Simulation summary

a 6-atom Pt cluster on bare TiN(100), unreacted with the surface / RPBE (remark: the same calculation in r2SCAN+rVV10 missed its lab check; a larger cell may hold a lower, longer shape) / energy of the heaped or upright form less the flat-lying form 0.39 eV
Ag_4 cluster supported on a MoS<sub>2</sub> monolayer, adsorption only, no surface reaction / r²SCAN+rVV10 (remark: this method missed its lab check) / energy of the heaped or upright form less the flat-lying form -0.15 eV
clean α-Al<sub>2</sub>O<sub>3</sub>(0001) surface with an adsorbed Zn_5 cluster, adsorption only, no surface reaction / r²SCAN+rVV10 (remark: this method missed its lab check; the flat form isn't level) / energy of the heaped or upright form less the flat-lying form 0.06 eV
adsorbed nickel cluster of 4 atoms on clean MgO(100), adsorption only, no surface reaction / DFT-PBEsol (remark: the same calculation in r2SCAN+rVV10 missed its lab check) / energy of the heaped or upright form less the flat-lying form -0.47 eV
5-atom Ti cluster supported on α-cristobalite SiO<sub>2</sub>(101) with a single-silanol density of 4.9 nm⁻², adsorption only, no surface reaction / r²SCAN+rVV10 (remark: this method missed its lab check; may include a change of the surface itself; rests on an intact structure that is metastable against reacting with the surface; the flat form isn't level) / energy of the heaped or upright form less the flat-lying form -0.68 eV
adsorbed rhodium cluster of 4 atoms on clean GaN(10-10), adsorption only, no surface reaction / HSE06+D3(BJ)//r²SCAN+rVV10 (remark: the same calculation in r2SCAN+rVV10 missed its lab check; a larger cell may hold a lower, longer shape) / energy of the heaped or upright form less the flat-lying form 0.13 eV
Cu_4 cluster on the clean m-ZrO<sub>2</sub>(-111) surface, adsorption only, no surface reaction / r²SCAN+rVV10 (remark: this method missed its lab check) / energy of the heaped or upright form less the flat-lying form 0.59 eV
cluster of 4 Mo atoms on the clean Ta termination of θ-TaN(0001), adsorption only, no surface reaction / RPBE (remark: the same calculation in r2SCAN+rVV10 missed its lab check) / energy of the heaped or upright form less the flat-lying form 1.56 eV